Relaxed structures from a DFT study of a Si vacancy near the interface of SiO2 on 4H-SiC(1-100)

They can include metastable forms and reference structures, such as a clean host or a free molecule. Learned potentials proposed many of the starting structures, and made any amorphous part.

A periodic cell (C80H4O69Si111, charge -1, net moment 3 μB), relaxed in HSE06:
264
Lattice="12.3112 0 0 0 10.0772 0 -0.1149 0.7693 25.09" pbc="T T T"
Si 7.629 5.156 0.208
Si 4.533 5.284 0.188
C 7.77 7.057 0.215
C 4.615 7.191 0.169
H 3.053 10.03 0.201
Si 1.485 5.295 0.335
C 1.501 7.185 0.259
Si 10.756 5.135 0.37
C 10.754 7.02 0.381
Si 3.033 2.781 1.141
C 9.164 4.535 1.141
C 6.069 4.579 1.06
Si 3.072 7.766 1.147
Si 6.187 7.777 1.081
C 6.088 9.614 1.129
C 9.317 9.586 1.121
Si 12.298 2.642 1.182
Si 6.099 2.68 1.151
Si 9.187 2.674 1.243
C -0.002 4.53 1.193
C 3.039 4.676 1.197
Si 9.214 7.752 1.217
Si 12.283 7.762 1.197
C 3.052 9.631 1.225
C 12.245 9.64 1.216
Si 4.622 0.201 2.043
C 1.535 2.085 2.048
C 4.55 2.1 2.017
Si 1.507 0.192 2.056
Si 10.71 0.181 2.116
C 10.751 2.074 2.09
C 7.627 2.234 2.073
Si 6.119 5.211 2.883
Si 9.181 5.203 2.925
C 3.061 7.136 2.933
C 6.154 7.105 2.869
Si 12.287 5.199 2.959
Si 3.053 5.25 2.958
C 9.214 7.095 2.962
C 12.291 7.098 2.956
Si 1.518 2.704 3.825
Si 4.578 2.706 3.801
Si 7.653 2.685 3.833
Si 10.742 2.699 3.841
C 4.589 4.597 3.815
C 7.648 4.591 3.821
C 10.733 4.586 3.826
Si 1.519 7.746 3.83
Si 7.67 7.747 3.801
Si 10.748 7.73 3.841
Si 4.616 7.753 3.788
C 1.505 9.633 3.836
C 4.595 9.638 3.821
C 1.517 4.595 3.852
C 10.746 9.616 3.869
C 7.674 9.578 3.964
Si 3.055 0.181 4.702
Si 6.137 0.188 4.684
Si 9.2 0.182 4.714
Si 12.283 0.181 4.726
C 3.048 2.078 4.707
C 6.111 2.078 4.7
C 9.207 2.077 4.726
C 12.286 2.079 4.718
Si 1.509 5.225 5.619
Si 4.594 5.226 5.584
Si 7.662 5.226 5.589
Si 10.738 5.223 5.598
C 1.515 7.119 5.616
C 4.602 7.122 5.58
C 7.672 7.11 5.598
C 10.749 7.113 5.617
Si 3.045 2.703 6.47
Si 6.125 2.7 6.455
Si 9.211 2.701 6.488
Si 12.278 2.705 6.483
C 3.055 4.595 6.499
C 6.121 4.588 6.47
C 9.208 4.591 6.487
C 12.27 4.595 6.502
Si -0.03 7.741 6.502
Si 3.063 7.741 6.481
Si 6.141 7.749 6.468
Si 9.207 7.747 6.485
C -0.027 9.628 6.504
C 3.048 9.629 6.486
C 6.128 9.634 6.485
C 9.223 9.633 6.51
C 4.588 2.076 7.329
C 1.498 2.078 7.359
C 7.665 2.078 7.353
C 10.754 2.086 7.399
Si 1.509 10.26 7.373
Si 4.592 10.258 7.35
Si 7.674 10.26 7.359
Si 10.753 10.264 7.394
Si 6.124 5.224 8.228
C 6.146 7.116 8.245
Si 3.055 5.222 8.278
Si 9.21 5.228 8.257
Si 12.261 5.225 8.278
C -0.037 7.117 8.291
C 3.063 7.116 8.273
C 9.213 7.12 8.269
Si 1.488 2.696 9.121
Si 4.594 2.704 9.073
Si 7.665 2.706 9.111
C 1.489 4.586 9.149
C 7.657 4.594 9.094
Si 1.514 7.742 9.149
Si 4.625 7.731 9.137
Si 7.677 7.748 9.144
C 4.596 9.615 9.122
C 7.683 9.633 9.141
Si 10.753 2.712 9.179
C 4.609 4.593 9.167
C 10.728 4.604 9.212
Si 10.731 7.748 9.179
C 1.502 9.628 9.157
C 10.76 9.637 9.178
C 3.053 2.045 9.907
C 6.111 2.069 9.952
C 9.196 2.079 10.015
Si 3.062 10.225 10.002
Si 6.131 10.263 9.982
Si 9.218 10.273 10.037
C -0.013 2.096 10.106
Si -0.021 10.269 10.081
Si 7.649 5.234 10.834
Si 1.481 5.234 10.91
C 1.518 7.124 10.93
C 4.667 7.113 10.927
C 7.681 7.133 10.932
Si 4.649 5.219 10.97
Si 10.716 5.256 11.012
C 10.71 7.15 10.991
Si 3.035 2.698 11.598
Si 6.069 2.675 11.697
C 3.033 4.586 11.734
Si 9.209 2.686 11.781
C 6.208 4.548 11.846
C 9.119 4.565 11.777
Si 3.111 7.694 11.766
Si -0.031 7.759 11.803
Si 6.177 7.806 11.822
C 3.076 9.567 11.788
C 6.14 9.679 11.752
C 9.223 9.697 11.831
Si -0.013 2.75 11.914
C -0.047 4.647 11.923
Si 9.174 7.82 11.865
C -0.017 9.624 11.883
C 1.615 2.051 12.645
C 4.516 2.093 12.579
C 7.604 2.123 12.625
Si 4.594 10.28 12.637
C 10.735 2.087 12.705
Si 1.572 10.222 12.68
Si 7.65 10.334 12.657
Si 10.762 10.293 12.783
O 8.694 4.941 13.132
O 3.28 6.922 13.22
O 12.233 7.098 13.305
Si 2.985 5.333 13.433
Si 7.153 4.444 13.502
O 6.387 7.51 13.454
O 8.971 7.571 13.499
Si 0.08 5.504 13.606
H 10.667 2.477 13.729
O 2.121 2.525 13.927
O 7.316 2.835 13.864
H 4.634 9.833 14.044
Si 3.76 2.78 14.108
O 1.562 5.248 14.181
O 1.734 9.723 14.215
O 7.611 9.733 14.175
O 3.995 4.404 14.312
Si 7.658 8.107 14.323
O 10.823 9.838 14.362
O 6.63 5.117 14.839
O 11.396 5.09 14.81
O 4.191 2.092 15.479
O 2.796 7.748 15.743
Si 1.768 9.008 15.658
O 7.66 7.838 15.918
Si 11.19 9.423 15.887
O 0.242 8.538 15.955
Si 11.347 4.683 16.373
Si 6.11 5.165 16.362
O 11.031 3.099 16.458
O 5.081 6.416 16.451
O 9.963 8.686 16.604
O 2.295 10.102 16.744
O 11.52 0.626 16.795
Si 3.993 7.533 16.828
Si 4.202 2.844 16.91
O 5.488 3.793 16.948
O 2.961 3.857 17.111
O 0.459 4.928 17.145
O 10.137 5.447 17.1
O 4.634 9.03 17.08
O 7.435 5.27 17.229
Si 8.511 8.359 17.235
Si 11.704 2.038 17.476
O 0.942 2.426 17.718
Si 3.603 10.152 17.71
O 4.195 1.571 17.917
Si 1.538 3.927 17.852
Si 8.797 5.53 18.003
O 7.788 9.639 17.971
O 3.266 7.117 18.216
O 8.675 7.139 18.324
O 11.043 2.145 18.935
O 8.864 4.363 19.141
O 3.206 9.604 19.181
O 1.81 4.333 19.387
Si 8.015 10.203 19.514
Si 3.344 8.027 19.558
O 9.585 9.792 19.647
O 7.883 1.789 19.786
O 4.821 7.778 20.145
Si 8.544 3.257 20.32
O 11.703 8.181 20.374
Si 11.276 2.176 20.539
O 2.085 7.634 20.457
O 7.004 9.316 20.471
Si 10.669 9.386 20.774
Si 1.208 4.353 20.89
O 0.188 3.105 21.017
O 11.526 0.661 21.054
O 9.898 2.811 21.086
O 0.407 5.759 21.06
Si 0.624 7.367 21.088
Si 6.102 8.072 21.085
O 6.925 6.682 21.254
O 7.774 4.195 21.43
O 2.429 4.152 21.962
O 9.678 8.973 21.967
Si 7.794 5.654 22.18
O 9.232 6.433 22.354
O 5.47 8.348 22.531
O 0.653 7.911 22.589
Si 9.37 7.889 23.095
O 2.947 9.001 23.15
Si 2.74 4.513 23.517
Si 4.489 8.955 23.646
O 7.317 5.464 23.724
Si 1.421 8.807 23.677
O 0.763 10.307 23.708
O 5.007 10.507 23.74
O 4.089 5.42 23.767
O 7.662 0.909 23.87
O 10.501 0.893 23.889
O 1.457 5.426 23.924
O 7.995 8.224 23.926
H 10.699 5.483 24.05
O 10.647 8.105 24.067
Si 11.975 1.039 24.59
Si 6.208 1.124 24.601
Si 9.072 1.205 24.634
O 2.853 3.266 24.582
O -0.084 2.655 24.792
O 5.963 2.732 24.758
O 9.101 2.828 24.828

A periodic cell (C80H4O69Si111, charge -1, net moment 1 μB), relaxed in HSE06:
264
Lattice="12.3112 0 0 0 10.0772 0 -0.1149 0.7693 25.09" pbc="T T T"
Si 7.626 5.153 0.206
Si 4.534 5.284 0.187
C 7.77 7.055 0.211
C 4.617 7.191 0.167
H 3.056 10.031 0.2
Si 1.486 5.293 0.333
C 1.504 7.184 0.255
Si 10.756 5.124 0.366
C 10.761 7.01 0.372
Si 3.034 2.781 1.14
C 9.162 4.532 1.14
C 6.068 4.579 1.06
Si 3.074 7.767 1.146
Si 6.187 7.777 1.083
C 6.091 9.617 1.132
C 9.373 9.559 1.075
Si 12.299 2.642 1.181
Si 6.102 2.678 1.157
Si 9.179 2.67 1.248
C -0.002 4.528 1.191
C 3.039 4.676 1.196
Si 9.222 7.728 1.209
Si 12.287 7.758 1.192
C 3.054 9.632 1.223
C 12.25 9.638 1.206
Si 4.624 0.202 2.045
C 1.534 2.085 2.046
C 4.549 2.1 2.017
Si 1.511 0.192 2.055
Si 10.727 0.183 2.117
C 10.749 2.073 2.088
C 7.622 2.219 2.076
Si 6.118 5.212 2.883
Si 9.176 5.203 2.926
C 3.059 7.137 2.931
C 6.152 7.107 2.868
Si 12.285 5.199 2.958
Si 3.052 5.251 2.957
C 9.211 7.098 2.959
C 12.29 7.099 2.951
Si 1.517 2.705 3.824
Si 4.577 2.707 3.802
Si 7.649 2.683 3.828
Si 10.739 2.7 3.842
C 4.588 4.598 3.813
C 7.646 4.593 3.821
C 10.731 4.588 3.824
Si 1.517 7.747 3.828
Si 10.745 7.731 3.838
Si 4.614 7.755 3.788
Si 7.665 7.763 3.798
C 1.502 9.634 3.834
C 4.593 9.639 3.821
C 1.515 4.596 3.85
C 7.667 9.593 3.942
C 10.741 9.617 3.865
Si 3.053 0.182 4.702
Si 6.142 0.188 4.681
Si 9.186 0.184 4.707
Si 12.279 0.183 4.724
C 3.046 2.079 4.707
C 6.108 2.08 4.701
C 9.204 2.08 4.725
C 12.284 2.081 4.717
Si 1.506 5.227 5.618
Si 4.592 5.228 5.583
Si 7.659 5.23 5.587
Si 10.735 5.225 5.596
C 1.512 7.12 5.614
C 4.599 7.123 5.579
C 7.669 7.115 5.595
C 10.747 7.115 5.614
Si 3.043 2.705 6.47
Si 6.123 2.702 6.454
Si 9.208 2.704 6.486
Si 12.275 2.706 6.482
C 3.052 4.596 6.498
C 6.119 4.591 6.469
C 9.205 4.594 6.486
C 12.268 4.596 6.5
Si 3.061 7.743 6.48
Si 12.278 7.743 6.5
Si 6.138 7.753 6.466
Si 9.203 7.75 6.482
C -0.03 9.63 6.502
C 3.044 9.631 6.485
C 6.123 9.637 6.485
C 9.22 9.636 6.506
C 4.585 2.078 7.329
Si 4.589 10.26 7.35
C 1.495 2.08 7.358
C 7.663 2.08 7.352
C 10.751 2.089 7.398
Si 1.506 10.262 7.372
Si 7.67 10.262 7.356
Si 10.748 10.267 7.391
Si 6.121 5.227 8.226
C 6.143 7.118 8.243
Si 3.053 5.224 8.277
Si 9.207 5.231 8.255
Si 12.259 5.227 8.277
C 3.06 7.118 8.272
C 9.21 7.123 8.267
C 12.272 7.119 8.289
Si 1.485 2.698 9.12
Si 4.591 2.705 9.072
Si 7.662 2.708 9.11
C 1.487 4.588 9.148
C 7.655 4.596 9.093
Si 1.512 7.744 9.148
Si 4.622 7.734 9.136
Si 7.674 7.75 9.142
C 4.593 9.617 9.122
C 7.68 9.635 9.14
Si 10.75 2.714 9.178
C 4.607 4.595 9.166
C 10.725 4.606 9.21
Si 10.728 7.75 9.177
C 1.499 9.63 9.156
C 10.758 9.639 9.177
C 3.05 2.047 9.907
C 6.108 2.071 9.951
C 9.194 2.081 10.014
Si 3.059 10.227 10.001
Si 6.128 10.265 9.981
Si 9.215 10.275 10.036
C -0.016 2.098 10.105
Si -0.025 10.271 10.08
Si 7.647 5.236 10.832
Si 1.478 5.236 10.909
C 1.515 7.126 10.929
C 4.665 7.115 10.926
C 7.679 7.135 10.931
Si 4.646 5.221 10.969
Si 10.713 5.258 11.01
C 10.708 7.152 10.989
Si 3.032 2.7 11.598
Si 6.067 2.677 11.696
C 3.031 4.588 11.734
Si 9.207 2.688 11.78
C 6.205 4.55 11.845
C 9.116 4.566 11.776
Si 3.109 7.696 11.765
Si -0.034 7.762 11.802
Si 6.175 7.808 11.821
C 3.073 9.569 11.788
C 6.137 9.681 11.751
C 9.22 9.699 11.83
Si -0.015 2.752 11.914
C -0.05 4.649 11.923
Si 9.171 7.822 11.863
C -0.02 9.626 11.882
C 1.613 2.053 12.645
C 4.513 2.095 12.579
C 7.601 2.125 12.624
Si 4.591 10.282 12.636
C 10.732 2.089 12.705
Si 1.569 10.224 12.68
Si 7.647 10.336 12.656
Si 10.76 10.294 12.782
O 8.692 4.944 13.131
O 3.277 6.924 13.22
O 12.231 7.101 13.304
Si 2.982 5.335 13.433
Si 7.151 4.446 13.5
O 6.384 7.512 13.453
O 8.969 7.573 13.497
Si 0.077 5.506 13.605
H 10.664 2.479 13.729
O 2.119 2.527 13.927
O 7.313 2.837 13.863
H 4.631 9.835 14.044
Si 3.758 2.782 14.108
O 1.559 5.25 14.18
O 1.732 9.724 14.215
O 7.609 9.735 14.174
O 3.992 4.406 14.312
Si 7.656 8.109 14.321
O 10.821 9.839 14.361
O 6.626 5.119 14.837
O 11.394 5.094 14.81
O 4.189 2.094 15.478
O 2.796 7.75 15.742
Si 1.768 9.01 15.658
O 7.659 7.838 15.916
Si 11.189 9.424 15.886
O 0.242 8.54 15.956
Si 11.348 4.686 16.373
Si 6.111 5.166 16.361
O 11.031 3.102 16.457
O 5.082 6.417 16.453
O 9.963 8.686 16.604
O 2.295 10.103 16.744
O 11.517 0.628 16.794
Si 3.994 7.534 16.827
Si 4.202 2.845 16.91
O 5.489 3.794 16.948
O 2.962 3.858 17.113
O 0.46 4.929 17.144
O 10.14 5.45 17.104
O 4.634 9.031 17.08
O 7.439 5.268 17.223
Si 8.51 8.359 17.232
Si 11.703 2.04 17.474
O 0.941 2.427 17.717
Si 3.604 10.153 17.71
O 4.196 1.572 17.916
Si 1.538 3.927 17.852
Si 8.797 5.531 18.002
O 7.787 9.64 17.967
O 3.266 7.117 18.215
O 8.671 7.14 18.322
O 11.041 2.147 18.933
O 8.863 4.364 19.14
O 3.206 9.605 19.18
O 1.808 4.332 19.387
Si 8.013 10.203 19.51
Si 3.343 8.028 19.556
O 9.583 9.792 19.644
O 7.881 1.788 19.783
O 4.817 7.778 20.147
Si 8.542 3.256 20.316
O 11.7 8.179 20.372
Si 11.274 2.176 20.537
O 2.082 7.634 20.453
O 7.003 9.316 20.467
Si 10.667 9.385 20.77
Si 1.207 4.352 20.889
O 11.525 0.66 21.049
O 0.186 3.105 21.017
O 9.896 2.809 21.084
O 0.406 5.759 21.06
Si 0.623 7.367 21.085
Si 6.101 8.072 21.083
O 6.924 6.681 21.251
O 7.771 4.192 21.428
O 2.429 4.151 21.961
O 9.677 8.973 21.965
Si 7.791 5.652 22.177
O 9.23 6.431 22.349
O 5.476 8.35 22.531
O 0.655 7.913 22.586
Si 9.37 7.886 23.09
O 2.953 8.999 23.145
Si 2.741 4.513 23.515
Si 4.493 8.956 23.645
O 7.316 5.463 23.721
Si 1.427 8.806 23.673
O 0.773 10.309 23.702
O 5.011 10.507 23.743
O 4.088 5.421 23.765
O 7.664 0.911 23.87
O 10.514 0.902 23.866
O 1.456 5.425 23.921
O 7.997 8.224 23.924
H 10.697 5.471 24.046
O 10.649 8.1 24.06
Si 11.985 1.042 24.581
Si 6.209 1.129 24.605
Si 9.085 1.211 24.604
O 2.854 3.266 24.581
O -0.081 2.657 24.789
O 5.964 2.735 24.758
O 9.103 2.825 24.829

A periodic cell (C80H4O69Si111, charge -2, net moment 2 μB), relaxed in HSE06:
264
Lattice="12.3112 0 0 0 10.0772 0 -0.1149 0.7693 25.09" pbc="T T T"
Si 7.629 5.163 0.221
Si 4.537 5.294 0.191
C 7.768 7.066 0.218
C 4.611 7.203 0.167
H 3.051 10.037 0.207
Si 1.483 5.3 0.34
C 1.501 7.192 0.261
Si 10.754 5.146 0.372
C 10.758 7.031 0.382
Si 3.04 2.785 1.145
C 6.06 4.594 1.053
C 9.174 4.552 1.134
Si 6.186 7.775 1.091
C 6.057 9.611 1.105
C 9.343 9.582 1.1
Si 12.288 2.647 1.187
Si 6.138 2.684 1.167
C -0.003 4.535 1.192
C 3.038 4.682 1.194
Si 3.073 7.773 1.153
Si 9.214 7.751 1.226
Si 12.282 7.77 1.202
C 3.049 9.638 1.23
C 12.244 9.647 1.219
Si 9.14 2.685 1.255
C 1.533 2.091 2.046
C 4.553 2.107 2.014
C 7.62 2.194 2.041
Si 1.505 0.198 2.06
Si 4.621 0.213 2.05
Si 10.706 0.192 2.125
C 10.741 2.081 2.087
Si 6.127 5.211 2.882
Si 9.174 5.204 2.925
C 3.062 7.136 2.935
C 6.156 7.105 2.874
Si 3.056 5.249 2.959
Si 12.283 5.198 2.961
C 9.214 7.094 2.967
C 12.292 7.099 2.957
Si 1.518 2.702 3.825
Si 4.589 2.698 3.799
Si 7.65 2.662 3.768
Si 10.73 2.691 3.839
C 4.591 4.593 3.813
C 7.649 4.586 3.824
C 10.732 4.582 3.826
Si 1.519 7.747 3.828
Si 10.742 7.731 3.839
Si 4.623 7.754 3.786
Si 7.672 7.776 3.82
C 1.505 9.634 3.839
C 4.601 9.635 3.822
C 1.517 4.593 3.851
C 7.678 9.561 3.938
C 10.742 9.613 3.871
Si 3.063 0.179 4.7
Si 6.182 0.162 4.663
Si 9.159 0.155 4.695
Si 12.276 0.178 4.723
C 3.049 2.076 4.706
C 6.117 2.066 4.689
C 9.198 2.064 4.715
C 12.285 2.077 4.717
Si 1.509 5.222 5.616
Si 4.598 5.221 5.579
Si 7.662 5.215 5.583
Si 10.734 5.218 5.593
C 1.515 7.116 5.617
C 4.604 7.117 5.581
C 7.673 7.086 5.612
C 10.749 7.108 5.619
Si 6.129 2.686 6.436
Si 3.048 2.698 6.465
Si 9.207 2.688 6.468
Si 12.275 2.699 6.478
C 3.056 4.59 6.499
C 6.12 4.575 6.47
C 9.21 4.578 6.487
C 12.271 4.59 6.502
Si 3.067 7.737 6.476
Si 6.148 7.746 6.464
Si 9.2 7.744 6.481
Si 12.279 7.737 6.497
C -0.026 9.624 6.506
C 3.048 9.625 6.487
C 6.123 9.629 6.492
C 9.23 9.628 6.518
C 4.59 2.069 7.327
C 7.665 2.068 7.35
Si 4.597 10.251 7.346
C 1.498 2.073 7.359
C 10.753 2.08 7.397
Si 7.674 10.249 7.35
Si 1.509 10.255 7.367
Si 10.75 10.257 7.389
Si 6.125 5.217 8.219
Si 9.21 5.22 8.248
C 6.145 7.108 8.248
Si 3.057 5.217 8.273
Si 12.261 5.219 8.273
C -0.036 7.112 8.292
C 3.063 7.111 8.274
C 9.215 7.113 8.273
Si 1.488 2.69 9.115
Si 4.596 2.697 9.064
Si 7.665 2.698 9.1
C 1.49 4.581 9.148
C 7.657 4.587 9.093
Si 1.515 7.737 9.145
Si 4.626 7.727 9.133
Si 7.677 7.742 9.139
C 4.594 9.609 9.126
C 7.683 9.626 9.144
Si 10.752 2.705 9.17
C 4.61 4.587 9.167
C 10.729 4.598 9.211
Si 10.73 7.743 9.175
C 1.503 9.623 9.158
C 10.763 9.631 9.183
C 3.054 2.04 9.906
C 6.111 2.062 9.95
C 9.196 2.073 10.014
Si 3.062 10.22 9.999
Si 6.131 10.256 9.977
Si 9.218 10.267 10.032
C -0.013 2.091 10.105
Si -0.021 10.263 10.077
Si 7.651 5.228 10.827
Si 1.481 5.229 10.905
C 1.518 7.12 10.931
C 4.667 7.107 10.929
C 7.682 7.127 10.935
Si 4.649 5.214 10.964
Si 10.715 5.251 11.006
C 10.712 7.144 10.993
Si 3.036 2.693 11.593
Si 6.071 2.67 11.69
C 3.033 4.581 11.734
Si 9.209 2.681 11.774
C 6.208 4.543 11.845
C 9.119 4.56 11.775
Si 3.111 7.69 11.764
Si -0.03 7.755 11.801
Si 6.178 7.8 11.82
C 3.075 9.562 11.791
C 6.14 9.675 11.753
C 9.223 9.692 11.832
Si -0.013 2.745 11.908
C -0.047 4.642 11.922
Si 9.174 7.815 11.862
C -0.016 9.619 11.885
C 1.616 2.047 12.642
C 4.516 2.089 12.578
C 7.604 2.119 12.623
Si 4.594 10.276 12.634
C 10.735 2.083 12.703
Si 1.572 10.219 12.677
Si 7.65 10.331 12.653
Si 10.762 10.289 12.778
O 8.695 4.937 13.132
O 3.276 6.919 13.223
O 12.237 7.095 13.307
Si 2.983 5.329 13.429
Si 7.153 4.44 13.495
O 6.387 7.509 13.458
O 8.973 7.569 13.502
Si 0.081 5.5 13.601
H 10.666 2.474 13.726
O 2.122 2.52 13.927
O 7.317 2.831 13.864
H 4.633 9.834 14.044
Si 3.76 2.778 14.102
O 1.562 5.242 14.181
O 1.731 9.726 14.218
O 7.612 9.733 14.175
O 3.993 4.402 14.313
Si 7.66 8.108 14.32
O 10.824 9.84 14.364
O 6.631 5.112 14.836
O 11.399 5.09 14.811
O 4.188 2.094 15.478
O 2.796 7.751 15.744
Si 1.768 9.011 15.657
O 7.663 7.841 15.919
Si 11.191 9.427 15.886
O 0.243 8.541 15.961
Si 11.348 4.686 16.372
Si 6.111 5.167 16.357
O 5.082 6.419 16.449
O 11.031 3.102 16.461
O 9.965 8.691 16.608
O 2.295 10.104 16.745
O 11.521 0.63 16.797
Si 3.995 7.536 16.826
Si 4.2 2.848 16.907
O 5.486 3.797 16.947
O 2.959 3.861 17.115
O 0.457 4.93 17.149
O 10.136 5.45 17.098
O 4.636 9.034 17.077
O 7.434 5.274 17.227
Si 8.512 8.364 17.235
Si 11.705 2.041 17.479
O 0.943 2.43 17.72
Si 3.604 10.155 17.709
O 4.195 1.576 17.915
Si 1.537 3.931 17.858
Si 8.796 5.533 18.002
O 7.79 9.644 17.972
O 3.269 7.121 18.215
O 8.675 7.142 18.322
O 11.044 2.15 18.936
O 8.864 4.364 19.136
O 3.208 9.608 19.179
O 1.811 4.338 19.39
Si 8.016 10.207 19.518
Si 3.346 8.031 19.56
O 9.586 9.799 19.647
O 7.883 1.795 19.786
O 4.824 7.784 20.14
Si 8.542 3.266 20.324
O 11.703 8.189 20.374
Si 11.276 2.182 20.543
O 2.082 7.639 20.45
O 7.002 9.322 20.47
Si 10.668 9.391 20.78
Si 1.21 4.362 20.898
O 11.528 0.667 21.05
O 0.188 3.114 21.013
O 9.898 2.819 21.084
O 0.406 5.768 21.055
Si 0.624 7.376 21.094
Si 6.099 8.078 21.093
O 6.922 6.688 21.252
O 7.775 4.208 21.425
O 2.429 4.163 21.965
O 9.673 8.982 21.966
Si 7.795 5.667 22.189
O 9.232 6.45 22.344
O 5.459 8.357 22.529
O 0.658 7.923 22.589
Si 9.368 7.901 23.103
O 2.946 9.016 23.148
Si 2.741 4.525 23.526
O 7.32 5.477 23.725
Si 1.423 8.818 23.687
Si 4.488 8.973 23.654
O 0.757 10.314 23.706
O 5.012 10.521 23.725
O 4.086 5.435 23.762
O 7.662 0.933 23.876
O 10.501 0.908 23.882
O 1.454 5.438 23.921
O 7.99 8.232 23.924
H 10.71 5.505 24.047
O 10.647 8.121 24.066
Si 11.97 1.048 24.596
Si 6.203 1.154 24.601
Si 9.074 1.237 24.637
O 2.85 3.273 24.58
O 5.942 2.754 24.749
O -0.081 2.661 24.791
O 9.121 2.854 24.821
